{"formula": "Sc-W-Ru compound Sc3WRu4", "sg": "R-3m", "case": "(11-20)-oriented surface", "xc": "r2SCAN", "work function φ [eV]": 4.2}
{"formula": "CuZn6Be6SnS14", "sg": "R3", "xc": "r2SCANh", "theoretical band gap [eV]": 1.2}
{"formula": "Lu2Sn2O7 (lutetium tin oxide)", "sg": "Fd-3m", "xc": "r2SCAN", "G-modulus [GPa]": 105, "Young's modulus (Y) [GPa]": 266}
{"formula": "Tb-Tc-Ga compound Tb2Tc3Ga", "sg": "P6_3/mmc", "xc": "r2SCAN", "atomic volume [A^3/atom]": 18}
{"formula": "BeInAl2AsSe3S", "sg": "P1", "xc": "r2SCAN", "G-modulus [GPa]": 29, "Young's modulus (Y) [GPa]": 73}
{"formula": "Cs2NaScH6 (cesium sodium scandium hydride)", "sg": "Fm-3m", "xc": "r2SCAN+rVV10", "atomic volume [A^3/atom]": 18}
{"formula": "Co-Sn compound Co2Sn3", "sg": "C2/c", "xc": "r2SCAN", "ΔHf [eV atom⁻¹]": 0.1}
{"formula": "ordered Ba0.25Sr0.75BeF4", "sg": "P-4", "xc": "r2SCAN+U, scaled to measurement", "Mn²⁺ luminescence energy from r2SCAN+U [eV]": 2.58}
{"formula": "BaSrNF", "sg": "R3m", "xc": "HSE06", "theoretical band gap [eV]": 2.5}
{"formula": "Pd-Bi compound Pd5Bi", "sg": "C2/m", "xc": "r2SCAN", "theoretical density [g/cm³]": 12.52, "energy relative to the most stable decomposition products [meV per atom]": -9, "E_coh [eV atom⁻¹]": 3.99, "total density of states (TDOS) at EF [per eV per atom]": 0.44}
{"formula": "Bi(HSeO3)(SeO3)", "sg": "Cmc2_1", "xc": "r2SCAN+D4", "incompressibility [GPa]": 14}
{"formula": "CaGaAlSiN4", "sg": "P3_1", "xc": "HSE06", "theoretical band gap [eV]": 4.2}
{"formula": "RbBaB3O6", "sg": "P6_322", "xc": "r2SCAN", "theoretical band gap [eV]": 4.7}
{"formula": "ordered In3AsSe2.5S0.5", "sg": "Pmm2", "xc": "r2SCAN+rVV10", "incompressibility [GPa]": 32}
{"formula": "LiTiTa3N5 (lithium titanium tantalum nitride)", "sg": "Cmcm", "xc": "r2SCAN", "incompressibility [GPa]": 294}
{"formula": "Ti2GaGe3", "sg": "Pmma", "case": "(111) surface", "xc": "r2SCAN", "work function φ [eV]": 4.3}
{"formula": "Ta-Ni-Rh compound Ta10Ni2Rh3", "sg": "Pnnm", "case": "(211)-oriented surface, ISPIN = 1", "xc": "r2SCAN", "γ_surf [J/m^2]": 2.9}
{"formula": "CdIn30TcSe40S8", "sg": "P1", "xc": "r2SCAN+rVV10", "theoretical density [g/cm³]": 5.86, "energy relative to the most stable decomposition products [meV per atom]": 80, "E_coh [eV atom⁻¹]": 3.36, "total density of states (TDOS) at EF [per eV per atom]": 0.00}
{"formula": "TlGdSe2", "sg": "R-3m", "xc": "r2SCAN", "incompressibility [GPa]": 42}
{"formula": "Ca2CuO2I2", "sg": "P4/mcc", "xc": "r2SCAN+U+rVV10", "net spin moment [Bohr magnetons per atom]": 0.0}
{"formula": "TiTaC2 (titanium tantalum carbide)", "sg": "I4_1/amd", "xc": "r2SCAN, harmonic", "min ω_opt(Γ) (r2SCAN, < 0 if imaginary) [1/cm]": 162, "highest optical phonon frequency at the Gamma point calculated with r2SCAN without LO/TO splitting [1/cm]": 641, "lowest wavenumber of the cell-doubling phonons calculated with r2SCAN (negative if imaginary) [1/cm]": 108, "r2SCAN imaginary soft-mode frequency (most negative value, 0 if none) [1/cm]": 0, "highest frequency in the r²SCAN phonon dispersion [1/cm]": 756, "average phonon frequency ⟨ω⟩ calculated with r2SCAN [1/cm]": 407}
{"formula": "ScNi", "sg": "Pm-3m", "xc": "r2SCAN", "theoretical density [g/cm³]": 5.53, "E_coh [eV atom⁻¹]": 4.79, "total density of states (TDOS) at EF [per eV per atom]": 0.646}
{"formula": "ZnSc4Hf(AsO4)6", "sg": "Imm2", "xc": "r2SCAN", "G-modulus [GPa]": 70, "Young's modulus (Y) [GPa]": 185}
{"formula": "Ti2CBi2", "sg": "P-3m1", "xc": "r2SCAN+rVV10", "ΔHf [eV atom⁻¹]": -0.6}
{"formula": "Ga2AlN3", "sg": "Imm2", "xc": "r2SCAN", "ΔHf [eV atom⁻¹]": -1.0}
{"formula": "(221)-oriented FeSi-type RuSi surface", "xc": "r2SCAN", "remark": "may be polar", "γ_surf [J/m^2]": 2.5}
{"formula": "ZrRuB", "sg": "P-62m", "case": "(11-20) surface", "xc": "r2SCAN", "γ_surf [J/m^2]": 3.0}
{"formula": "Ag-Ti-Al compound Ag2TiAl", "sg": "P2/m", "xc": "r2SCAN", "net spin moment [Bohr magnetons per atom]": 0.0}
{"formula": "YAsP4", "sg": "P2_1/m", "case": "H in an interstitial position", "xc": "the study of a defect (r2SCAN, against HSE06's band edges)", "E_form (mid-gap Fermi level, growth conditions favoring the defect) [eV]": 0.79}
{"formula": "Mg2HgAs2", "sg": "Ibca", "xc": "HSE06", "theoretical Eg (direct) [eV]": 0.83, "theoretical Eg^SOC [eV]": 0.56}
{"formula": "Nd6CuW2O13Cl5", "sg": "P-1", "case": "(100) surface", "xc": "r2SCAN", "r2SCAN-calculated energy of nondissociative adsorption of H2 [eV]": -0.44}
{"formula": "MgAlSbTe", "sg": "Pc", "case": "Zn on Al's site", "xc": "r2SCAN+rVV10, against HSE06's band edges", "EA − EV for Zn [eV]": 0.46, "deepest defect level measured from the nearest band edge [eV]": 0.46}